Crystal, Symmetry, Case, Functional, Remark, Surface energy [J/m²], measured
InBNP, P3m1, "(11-20) surface, 10.1 Å film", PW91, doubtful: it includes the strain energy of another functional's geometry, 0.65, -
tetragonal WSi₂(110) surface, -, 4.5 Å film, PBEsol, doubtful: it includes the strain energy of another functional's geometry, 2.50, -
trigonal Zr₃CN₂(101̄0) surface, "P3̄m1, no. 164", 5.6 Å film, LDA, doubtful: it includes the strain energy of another functional's geometry, 3.17, -
dhcp Al(0001) surface, -, 4.6 Å film, PBE+D3, -, 1.00, Al (Fm-3m): mean surface energy = 0.98 J/m²
Ti4NbN5, Immm, "(001) surface, 15.2 Å film", PET-OMat-S (machine-learned potential), -, 2.50, -
tetragonal ordered Sr₀.₅Ba₀.₅H₂(101) surface, "P4/mmm, no. 123", 7.1 Å film, PBE, -, 0.25, -
orthorhombic WCr₂Si₆(001) surface, "C222, no. 21", 6.4 Å film, WC, doubtful: it includes the strain energy of another functional's geometry, 2.10, -
tetragonal NiAgIn₄(100) surface, "I422, no. 97", 6.7 Å film, PBEsol, -, 0.67, -
tetragonal Ni₂B(101) surface, "I4/mcm, no. 140", 6.4 Å film, PBE, doubtful: it includes the strain energy of another functional's geometry, 2.20, -
corundum-type Ti2O3, R-3c, "(0001) surface, 9.3 Å film", PBEsol, -, 1.84, -
cubic Ti₂MoAl(110) surface, "Fm3̄m, no. 225", 6.7 Å film, PET-OMAD-S (machine-learned potential), -, 2.15, -
MoPt2-type VNi₂(001) surface, -, 7.5 Å film, r²SCAN, doubtful: it includes the strain energy of another functional's geometry, 2.99, -
AlB2-type ThAl₂(112̄0) surface, -, 6.6 Å film, r2SCAN+rVV10, -, 1.72, -
tetragonal SnF₂(001) surface, "P4₁2₁2, no. 92", 6.4 Å film, PET-MAD-S 1.6 (machine-learned potential), -, 0.44, -
hexagonal ordered Hf₀.₅Ti₀.₅N(112̄0) surface, "P6̄m2, no. 187", 4.5 Å film, MACE-MPA-0 (machine-learned potential), -, 2.38, -
ReRu, P-3m1, "(10-10) surface, 9.5 Å film", PET-OMat-S (machine-learned potential), -, 2.81, -
cubic ordered Nb₀.₅Ta₀.₅Mo(110) surface, "Fm3̄m, no. 225", 6.8 Å film, PET-OMAD-S (machine-learned potential), -, 2.82, -
orthorhombic NiAl₅(100) surface, "Cmmm, no. 65", 7.8 Å film, EAM (force field), -, 1.12, -
W, Im-3m, "(110) surface, 9.0 Å film", PBE, doubtful: it includes the strain energy of another functional's geometry, 3.30, W (Im-3m): mean surface energy = 2.9 J/m² (crystal-vapour)
α-quartz SiO2, P3121, "(0001) surface, 9.1 Å film", LDA, doubtful: it includes the strain energy of another functional's geometry, 2.54, "SiO2 (quartz, P3121): mean surface energy = 0.78 J/m² (powder)"
orthorhombic Mg₂LaNi(001) surface, "Cmcm, no. 63", 12.4 Å film, r²SCAN, doubtful: it includes the strain energy of another functional's geometry, 0.98, -
monoclinic ordered Hf₀.₅Zr₀.₅Si(100) surface, "P2₁/m, no. 11", 10.6 Å film, PBE, -, 1.81, -
orthorhombic RuPt₄(001) surface, "Immm, no. 71", 20.7 Å film, PBE, doubtful: it includes the strain energy of another functional's geometry, 1.68, -
rutile SnO2, P42/mnm, "(100) surface, 11.9 Å film", PBE+D3(BJ), doubtful: it includes the strain energy of another functional's geometry, 1.46, -
tetragonal WPt₃(100) surface, "I4/mmm, no. 139", 3.9 Å film, MACE-MPA-0 (machine-learned potential), -, 1.96, -
trigonal In₂GaP₃(112̄0) surface, "P3m1, no. 156", 10.1 Å film, optB88-vdW, doubtful: it includes the strain energy of another functional's geometry, 0.76, -
anti-NiAs-type NbN(101̄0) surface, -, 7.5 Å film, WC, doubtful: it includes the strain energy of another functional's geometry, 2.41, -
cubic LaB₆(110) surface, "Pm3̄m, no. 221", 11.7 Å film, AM05, doubtful: it includes the strain energy of another functional's geometry, 3.14, -
orthorhombic perovskite BaZrS₃(001) surface, -, 10.4 Å film, SevenNet-0 (machine-learned potential), -, 0.43, -
ilmenite NiTiO₃(0001) surface, "R3̄, no. 148", 9.0 Å film, LDA, doubtful: it includes the strain energy of another functional's geometry, 1.30, -
NiFe, R-3m, "(10-10) surface, 3.6 Å film", EAM (force field), -, 1.84, -
monoclinic ZrO₂(001) surface, -, 10.6 Å film, PBE, -, 1.20, "ZrO2 (monoclinic, P21/c): mean surface energy = 2.9 J/m² (surface enthalpy, hydrated surface, averaged over facets, calorimetry on nanoparticles)"